Calculated properties

Within HSE06 hybrid DFT, a (100)-oriented Rh4CoNi5 surface (#12) (19.1 Å thick layer) (remark: doubtful: it includes the strain energy of another functional's geometry) is found to have a surface energy of 1.7 J/m^2. Within HISS, a (110)-oriented Sr2PdAg surface (#225) (13.2 Å thick layer) (remark: doubtful: it includes the strain energy of another functional's geometry) is found to have a surface energy of 0.5 J/m^2. Within rev-vdW-DF2, the (001) surface of Au4Cu (I4/mmm) (9.7 Å film) (remark: doubtful: it includes the strain energy of another functional's geometry) is found to have a surface energy of 1.2 J/m^2. In experiments on Cu0.2Au0.8 (alloy), the mean surface energy is 1.14 J/m² (1123 K). a (100)-oriented Y2AuSi2 surface (#127) (6.8 Å thick layer) was studied in PET-OMAD-S (machine-learned potential), where its surface energy equals 1.3 J/m^2. a (010)-oriented Cu2NiO3 surface (#59) (9.3 Å thick layer) was studied in DFT-LDA (remark: not the ground state; doubtful: it includes the strain energy of another functional's geometry), where its surface energy equals 1.1 J/m^2. The (100) surface of ZnGaSnSb3 (Imm2) (8.8 Å film) was studied in DFT-LDA (remark: doubtful: it includes the strain energy of another functional's geometry), where its surface energy equals 0.6 J/m^2. a (110)-oriented TiTaWAl surface (#99) (6.9 Å thick layer) was studied in PET-OMAD-S (machine-learned potential), where its surface energy equals 2.5 J/m^2. a (110)-oriented Zn2SeTe surface (#122) (6.2 Å thick layer) was studied in N12-SX (remark: doubtful: it includes the strain energy of another functional's geometry), where its surface energy equals 0.3 J/m^2. a (110)-oriented Cs2AgRhF6 surface (#225) (9.3 Å thick layer) was studied in SevenNet-l3i5 (machine-learned potential), where its surface energy equals 0.3 J/m^2. a (010)-oriented CsK2Br3 surface (#71) (10.3 Å thick layer) was studied in DFT (PBEsol), where its surface energy equals 0.1 J/m^2. a (110)-oriented CaMg2Y3 surface (#123) (7.9 Å thick layer) was studied in r2SCAN meta-GGA, where its surface energy equals 0.9 J/m^2. a (100)-oriented SrS3 surface (#113) (10.0 Å thick layer) was studied in mBEEF (remark: doubtful: it includes the strain energy of another functional's geometry), where its surface energy equals 0.3 J/m^2. Within HISS, the (010) surface of Sn5S6 (C2/m) (11.2 Å film) (remark: doubtful: it includes the strain energy of another functional's geometry) is found to have a surface energy of 0.4 J/m^2. Within MS0, the (110) surface of Y8FeGa2 (C2/m) (9.5 Å film) (remark: doubtful: it includes the strain energy of another functional's geometry) is found to have a surface energy of 1.0 J/m^2. Within MACE-MPA-0 (machine-learned potential), the (010) surface of Ga2Ge2O7 (P21/c) (9.7 Å film) is found to have a surface energy of 0.8 J/m^2. Within EAM (force field), a (100)-oriented Pt2PdNi6 surface (#136) (7.7 Å thick layer) is found to have a surface energy of 2.5 J/m^2. a (110)-oriented Fe3CoPt4 surface (#123) (9.5 Å thick layer) was studied in HSE06 hybrid DFT (remark: doubtful: it includes the strain energy of another functional's geometry), where its surface energy equals 1.9 J/m^2. a (010)-oriented Cu2CdSiS3Se surface (#8) (11.6 Å thick layer) was studied in DFT (PBEsol), where its surface energy equals 0.6 J/m^2. Within r2SCAN meta-GGA, a (11-20)-oriented Ta4C2SbAs surface (#187) (6.6 Å thick layer) is found to have a surface energy of 2.1 J/m^2. Within r2SCAN+SOC, a (11-20)-oriented CaZnAsH surface (#166) (6.1 Å thick layer) (remark: doubtful: it includes the strain energy of another functional's geometry) is found to have a surface energy of 0.8 J/m^2. Within SevenNet-l3i5 (machine-learned potential), the (100) surface of Mg2TaN3 (Cmc21) (5.1 Å film) is found to have a surface energy of 1.2 J/m^2. a (001)-oriented ZrPtGa2 surface (#62) (19.7 Å thick layer) was studied in MACE-MPA-0 (machine-learned potential), where its surface energy equals 1.6 J/m^2. Within DFT (PBEsol), a (10-10)-oriented CdO surface (#194) (10.0 Å thick layer) is found to have a surface energy of 0.8 J/m^2. In the lab, CdO (Fm-3m) shows a mean surface energy of 0.5 J/m² (rough surface enthalpy from heat of dissolution of powder, heat of solution calorimetry). Within DFT (PBEsol), a (11-20)-oriented NbPtCu surface (#187) (6.5 Å thick layer) is found to have a surface energy of 2.5 J/m^2. a (001)-oriented Gd2CoAl4Ge2 surface (#139) (9.7 Å thick layer) was studied in HSE12s (remark: doubtful: it includes the strain energy of another functional's geometry), where its surface energy equals 0.9 J/m^2. Within WC, a (110)-oriented WIr surface (#123) (5.8 Å thick layer) (remark: doubtful: it includes the strain energy of another functional's geometry) is found to have a surface energy of 4.0 J/m^2. Within HISS, the (11-20) surface of La2PdAgGe2 (P-6m2) (8.8 Å film) (remark: doubtful: it includes the strain energy of another functional's geometry) is found to have a surface energy of 1.2 J/m^2. a (110)-oriented MgHgTe2 surface (#122) (11.4 Å thick layer) was studied in PET-OMAD-S (machine-learned potential), where its surface energy equals 0.2 J/m^2. a (001)-oriented AlSiP3 surface (#62) (12.1 Å thick layer) was studied in DFT-LDA (remark: doubtful: it includes the strain energy of another functional's geometry), where its surface energy equals 0.9 J/m^2. a (11-20)-oriented BaPd2Ge surface (#194) (10.9 Å thick layer) was studied in r2SCAN meta-GGA, where its surface energy equals 0.9 J/m^2. Within PET-OMat-S (machine-learned potential), a (11-20)-oriented Hf2Ni4ZnGa surface (#164) (10.1 Å thick layer) is found to have a surface energy of 1.9 J/m^2. Within SCAN+rVV10, a (100)-oriented FeSbSe surface (#14) (11.3 Å thick layer) (remark: doubtful: it includes the strain energy of another functional's geometry) is found to have a surface energy of 1.2 J/m^2.